Simulation summary

Within PBEsol, LuCd2 in P6/mmm (remark: the lattice has imaginary phonons at 295 K in one or more functionals) is found to have an a-axis lattice constant of 4.844 angstrom and a lattice constant c of 3.293 angstrom.
Within scalar-relativistic ωB97M-V, an isolated pair of neutral Cr and Ir atoms (lowest electronic state found, relative to the separate atoms) (remark: not checked against measurements; lacks spin-orbit coupling, which matters here) is found to have a pair potential V(r) at r = 1 Å of 136.0 eV, a pair potential V(r) at r = 1.1 Å of 80.58 eV, a pair potential V(r) at r = 1.2 Å of 46.88 eV, a pair potential V(r) at r = 1.3 Å of 26.47 eV, a pair potential V(r) at r = 1.4 Å of 14.34 eV and a pair potential V(r) at r = 1.5 Å of 7.243 eV.